First-principles data

Sr4InAl3 in Pmm2 | r²SCAN | real relative permittivity (n² − k²) at 633 nm -1.2 | imaginary permittivity ε″ at 633 nm 11
SrMgSn in P-62m | r²SCAN | real relative permittivity (n² − k²) at 633 nm 0.94 | imaginary permittivity ε″ at 633 nm 33
Mo4W4V in Fmmm | r²SCAN | real relative permittivity (n² − k²) at 633 nm -0.46 | imaginary permittivity ε″ at 633 nm 26
Ti8C2N in C2/m | r²SCAN | real relative permittivity (n² − k²) at 633 nm 3.8 | imaginary permittivity ε″ at 633 nm 19
Chevrel-phase Mo6ErSe8 | r²SCAN | real relative permittivity (n² − k²) at 633 nm 22 | imaginary permittivity ε″ at 633 nm 10
Co2CaB2N in I4/mmm | r²SCAN | real relative permittivity (n² − k²) at 633 nm -0.88 | imaginary permittivity ε″ at 633 nm 21
Cu10Si3 in P63/m | r²SCAN | real relative permittivity (n² − k²) at 633 nm -5.4 | imaginary permittivity ε″ at 633 nm 27
Al4Ni5Mn in P4/mmm | r²SCAN | real relative permittivity (n² − k²) at 633 nm -1.5 | imaginary permittivity ε″ at 633 nm 9.0
Sr3Rh4Sn13 in Pm-3n | r²SCAN | real relative permittivity (n² − k²) at 633 nm 1.7 | imaginary permittivity ε″ at 633 nm 26
TiHfN2 in P63/mmc | r²SCAN | real relative permittivity (n² − k²) at 633 nm -11 | imaginary permittivity ε″ at 633 nm 31
Pt6RhMg in P4/mmm | r²SCAN | real relative permittivity (n² − k²) at 633 nm -19 | imaginary permittivity ε″ at 633 nm 27
BiPd2Y5 in I4/mcm | r²SCAN | real relative permittivity (n² − k²) at 633 nm -3.6 | imaginary permittivity ε″ at 633 nm 13
Co5Mn in Cmmm | r²SCAN | real relative permittivity (n² − k²) at 633 nm -8.2 | imaginary permittivity ε″ at 633 nm 23
Zn4CaBa in Immm | r²SCAN | real relative permittivity (n² − k²) at 633 nm -13 | imaginary permittivity ε″ at 633 nm 8.5
Ca2Rh4PdSb3 in P-4m2 | r²SCAN | real relative permittivity (n² − k²) at 633 nm -4.2 | imaginary permittivity ε″ at 633 nm 15
In4Sr2Ba3 in P-3m1 | r²SCAN | real relative permittivity (n² − k²) at 633 nm -5.1 | imaginary permittivity ε″ at 633 nm 15